{"compound": "half-Heusler titanium nickel tin(111)", "system": "treated as non-magnetic", "method": "r2SCAN", "specific surface energy [J/m²]": 1.86}
{"compound": "Pt2Cu", "space_group": "P-3m1", "system": "(0001) surface", "method": "r²SCAN+rVV10", "specific surface energy [J/m²]": 1.52}
{"compound": "HfGa2Al", "space_group": "P4/mmm", "system": "(212) surface", "method": "r2SCAN", "specific surface energy [J/m²]": 1.04}
{"compound": "lithium rhodium hydride Li2Rh2H3", "space_group": "Cmmm", "system": "(100)-oriented surface", "method": "r2SCAN", "specific surface energy [J/m²]": 1.15}
{"compound": "copper beryllium telluride Cu2Be13Te14", "space_group": "P3m1", "system": "(11-22)-oriented surface", "method": "r²SCAN+rVV10", "remark": "perhaps lowered by a distortion", "specific surface energy [J/m²]": 0.65}
{"compound": "Ga2Mg3Sb2Se2Te(100)", "space_group": "Imm2", "method": "r²SCAN+rVV10", "specific surface energy [J/m²]": 0.61}
{"compound": "NiAs-type IrSb(10-10)", "method": "PBEsol", "specific surface energy [J/m²]": 1.05}
{"compound": "AgCuHgSnTe4(121)", "space_group": "I-4", "method": "r²SCAN+rVV10", "specific surface energy [J/m²]": 0.45}
{"compound": "TlInGaI3", "space_group": "P21/m", "system": "(100) surface", "method": "r²SCAN+rVV10", "specific surface energy [J/m²]": 0.24}
{"compound": "zinc indium tin arsenide ZnIn2SnAs4", "space_group": "I-42m", "system": "(103)-oriented surface", "method": "r²SCAN+rVV10", "specific surface energy [J/m²]": 0.82}
{"compound": "aluminum nitride(100)", "space_group": "Pmn21", "method": "r2SCAN", "specific surface energy [J/m²]": 2.63}
{"compound": "Hg6O24PbSrTi8(11-23)", "space_group": "R3", "method": "r2SCAN", "specific surface energy [J/m²]": 0.67}
{"compound": "Ca-Y-Pd compound Ca7YPd8", "space_group": "Pm-3m", "system": "(211)-oriented surface", "method": "r2SCAN", "specific surface energy [J/m²]": 0.89}
{"compound": "(C2H6)(CH4)(HCl)2(PCl2F)", "space_group": "P-1", "system": "(210)-oriented surface", "method": "r²SCAN+rVV10", "specific surface energy [J/m²]": 0.09}
{"compound": "LuSbTe3(10-17)", "space_group": "R-3m", "method": "r²SCAN+rVV10", "specific surface energy [J/m²]": 0.53}
{"compound": "cesium orthovanadate(011)", "space_group": "Pmmn", "method": "r2SCAN", "specific surface energy [J/m²]": 0.22}
{"compound": "ZnCo2Se4", "space_group": "Fd-3m", "system": "(100) surface, no spin", "method": "r²SCAN+rVV10", "remark": "may be polar", "specific surface energy [J/m²]": 0.93}
{"compound": "niobium tungsten silicide Nb4WSi3", "space_group": "I4/mcm", "system": "(110)-oriented surface", "method": "r2SCAN", "specific surface energy [J/m²]": 2.59}
{"compound": "YTaPt2Sn2", "space_group": "I-42d", "system": "(112) surface", "method": "r2SCAN", "specific surface energy [J/m²]": 1.59}
{"compound": "SSb2Se2(0001)", "space_group": "R-3m", "method": "r²SCAN+rVV10", "specific surface energy [J/m²]": 0.16}
{"compound": "3R-CuO2Y(01-12)", "method": "r2SCAN", "specific surface energy [J/m²]": 0.81}
{"compound": "scandium tantalum nitride ScTaN2", "space_group": "P63/mmc", "system": "(10-11)-oriented surface", "method": "r2SCAN", "specific surface energy [J/m²]": 2.56}
{"compound": "Zn3Be2S5", "space_group": "C2", "system": "(42-3) surface", "method": "r2SCAN", "specific surface energy [J/m²]": 0.59}
{"compound": "Fe-Co-Al compound Fe14CoAl", "space_group": "Cmmm", "system": "(110)-oriented surface", "method": "r2SCAN", "specific surface energy [J/m²]": 2.56}
{"compound": "half-Heusler BiHfIr(100)", "method": "r²SCAN+rVV10", "specific surface energy [J/m²]": 1.93}
{"compound": "Cl2OSr2(110)", "space_group": "Ibam", "method": "r2SCAN", "specific surface energy [J/m²]": 0.46}
{"compound": "Li3Cd2SiAs", "space_group": "P-4m2", "system": "(100) surface", "method": "r2SCAN", "specific surface energy [J/m²]": 0.67}
{"compound": "TiSnCl6", "space_group": "R3", "system": "(01-15) surface", "method": "r²SCAN+rVV10", "specific surface energy [J/m²]": 0.28}
{"compound": "zinc hafnium oxide ZnHfO3", "space_group": "R-3c", "system": "(01-15)-oriented surface", "method": "r2SCAN", "specific surface energy [J/m²]": 1.41}
{"compound": "Ti-Fe-Ni-Sn compound Ti2FeNiSn2", "space_group": "P-4m2", "system": "(001)-oriented surface", "method": "r2SCAN", "specific surface energy [J/m²]": 1.70}
{"compound": "Cs-Au-Cd compound Cs2Au2Cd", "space_group": "Immm", "system": "(001)-oriented surface", "method": "r²SCAN+rVV10", "specific surface energy [J/m²]": 0.21}
{"compound": "palladium diselenide(010)", "space_group": "Pnnm", "method": "r2SCAN", "specific surface energy [J/m²]": 0.09}